compound & space group & case & functional & result & measured \\
\hline
Cs2Sn2IBr5 & Pmc21 & - & r2SCAN+rVV10 & mass density 4.36 g/cm³; formation energy ΔE$_{cp}$ relative to the most competing phases 5 meV atom⁻¹; E$_{coh}$ 3.04 eV per atom & - \\
monoclinic Ga$_{2}$BeS$_{4}$ & Pc & - & r2SCAN meta-GGA & mass density 3.38 g/cm³; formation energy ΔE$_{cp}$ relative to the most competing phases 9 meV atom⁻¹; E$_{coh}$ 3.98 eV per atom & - \\
TlCu2VO4 & P42/m & - & r2SCAN meta-GGA & mass density 4.59 g/cm³; formation energy ΔE$_{cp}$ relative to the most competing phases 92 meV atom⁻¹; E$_{coh}$ 4.65 eV per atom & - \\
orthorhombic ZnAl$_{2}$Te$_{4}$ (zinc aluminum telluride) & Cmc2$_{1}$ & - & r2SCAN meta-GGA & mass density 4.81 g/cm³; formation energy ΔE$_{cp}$ relative to the most competing phases 9 meV atom⁻¹; E$_{coh}$ 3.10 eV per atom & ZnAl2Te4 (chalcopyrite type, I-4): density = 4.91 g/cm³ (experimental density) \\
orthorhombic ReVCoO$_{7}$ & Cmc2$_{1}$ & - & r2SCAN+U & mass density 3.66 g/cm³; formation energy ΔE$_{cp}$ relative to the most competing phases 85 meV atom⁻¹ & - \\
monoclinic V$_{5}$Ni$_{2}$S$_{10}$ & C2/m & - & r2SCAN meta-GGA & mass density 4.12 g/cm³; formation energy ΔE$_{cp}$ relative to the most competing phases 27 meV atom⁻¹; E$_{coh}$ 4.67 eV per atom; density of states at the Fermi level 0.29 per eV per atom & - \\
tetragonal LuSbO$_{4}$ & I4$_{1}$md & - & r2SCAN meta-GGA & mass density 7.78 g/cm³; formation energy ΔE$_{cp}$ relative to the most competing phases 94 meV atom⁻¹; E$_{coh}$ 5.55 eV per atom & - \\
rhombohedral MnGe$_{3}$O$_{7}$ & R$\bar{3}$ & - & r2SCAN+U+rVV10 & mass density 5.17 g/cm³ & - \\
trigonal FeMnF$_{6}$ & P$\bar{3}$ & - & r2SCAN+U & mass density 3.11 g/cm³; formation energy ΔE$_{cp}$ relative to the most competing phases 18 meV atom⁻¹ & - \\
Nb2IrZn2Ga & C2/m & - & r2SCAN meta-GGA & mass density 10.61 g/cm³; formation energy ΔE$_{cp}$ relative to the most competing phases 47 meV atom⁻¹; E$_{coh}$ 4.64 eV per atom; density of states at the Fermi level 0.70 per eV per atom & - \\
SrIr2Sn2 & P4/nmm & - & r2SCAN meta-GGA & mass density 10.61 g/cm³; E$_{coh}$ 5.04 eV per atom; density of states at the Fermi level 0.462 per eV per atom & - \\
U2AsS & R-3m & - & r2SCAN meta-GGA & mass density 10.25 g/cm³; formation energy ΔE$_{cp}$ relative to the most competing phases 5 meV atom⁻¹; E$_{coh}$ 5.67 eV per atom; density of states at the Fermi level 0.58 per eV per atom & - \\
rhombohedral GaZnSc$_{5}$ & R3m & - & r2SCAN meta-GGA & mass density 4.08 g/cm³; formation energy ΔE$_{cp}$ relative to the most competing phases 71 meV atom⁻¹; E$_{coh}$ 3.77 eV per atom; density of states at the Fermi level 0.89 per eV per atom & - \\
monoclinic V$_{5}$TlSe$_{8}$ & Cm & - & r2SCAN meta-GGA & mass density 6.08 g/cm³; formation energy ΔE$_{cp}$ relative to the most competing phases 4 meV atom⁻¹; E$_{coh}$ 4.21 eV per atom & - \\
tetragonal Ta$_{2}$Gd$_{3}$N$_{6}$ & I4/mmm & - & r2SCAN meta-GGA & mass density 9.90 g/cm³; E$_{coh}$ 6.73 eV per atom; density of states at the Fermi level 0.12 per eV per atom & - \\
orthorhombic Pd$_{3}$PbO$_{6}$ & Cmmm & - & r2SCAN meta-GGA & mass density 8.42 g/cm³; formation energy ΔE$_{cp}$ relative to the most competing phases 24 meV atom⁻¹; E$_{coh}$ 3.89 eV per atom; density of states at the Fermi level 0.59 per eV per atom & - \\
orthorhombic PtRb$_{2}$As$_{2}$ & Cmmm & - & DFT (PBE) & mass density 5.42 g/cm³; E$_{coh}$ 3.04 eV per atom; density of states at the Fermi level 0.86 per eV per atom & - \\
orthorhombic CoVB$_{2}$ & Amm2 & - & r2SCAN meta-GGA & mass density 6.42 g/cm³; E$_{coh}$ 5.93 eV per atom; density of states at the Fermi level 0.528 per eV per atom & - \\
cubic Pt$_{3}$LuO$_{4}$ & Pm$\bar{3}$n & spin-restricted & r2SCAN meta-GGA & mass density 13.71 g/cm³; E$_{coh}$ 5.28 eV per atom; density of states at the Fermi level 0.399 per eV per atom & - \\
monoclinic Fe$_{2}$MnP$_{6}$ & P2/m & - & DFT (PBE) & mass density 5.03 g/cm³; formation energy ΔE$_{cp}$ relative to the most competing phases 20 meV atom⁻¹; E$_{coh}$ 4.37 eV per atom; density of states at the Fermi level 0.31 per eV per atom & - \\
Bi2SiO5 & Cmc21 & - & r2SCAN meta-GGA & mass density 7.82 g/cm³; formation energy ΔE$_{cp}$ relative to the most competing phases 11 meV atom⁻¹; E$_{coh}$ 4.91 eV per atom & - \\
triclinic MnCuRbF$_{6}$ & P$\bar{1}$ & - & r2SCAN meta-GGA & mass density 3.86 g/cm³; formation energy ΔE$_{cp}$ relative to the most competing phases 12 meV atom⁻¹; E$_{coh}$ 4.06 eV per atom & - \\
orthorhombic OsHfGe & Ima2 & - & r2SCAN meta-GGA & mass density 15.05 g/cm³; formation energy ΔE$_{cp}$ relative to the most competing phases -90 meV atom⁻¹; E$_{coh}$ 6.79 eV per atom; density of states at the Fermi level 0.25 per eV per atom & - \\
SrCa2SnS4 & Pmn21 & - & r2SCAN meta-GGA & mass density 3.45 g/cm³; formation energy ΔE$_{cp}$ relative to the most competing phases 40 meV atom⁻¹; E$_{coh}$ 4.56 eV per atom & - \\